compound; symmetry; system; theory; result
Y8As9S7; Pm; (001) surface plane; DFT-r2SCAN; molecular H2O adsorption energy (DFT, r2SCAN) -0.77 eV
NaOH·H2O; Pbca; -; DFT-HSE06; calculated minimum vertical gap between the valence and conduction bands 6.01 eV
CaFeO3 (calcium ferrate(IV)); Pnma; -; r2SCAN+U; "rigidity modulus 88 GPa; Young modulus 226 GPa"
BaTi8Sn7O24; R3; -; DFT-r2SCAN; calculated band gap E_g 1.7 eV